First-principles data

formula & case & functional & remark & A$_{iso}$(²⁹Si) [MHz] & silicon-29 dipolar hyperfine coupling constant (A∥ − A$_{iso}$)/2 [MHz] \\
\hline
Si-I & Pt$_{i}$, charge +1, spin 1/2, about C2h symmetry, nucleus: Si with 4 Si at 2.34 to 2.36 Å, 2.34 Å from the atom with the most spin, mean of 2 alike & DD-PBE0 on HSE06 geometries & probably depends on the cell's size; the isotropic part lacks core polarization & 3.07 & -1.01 \\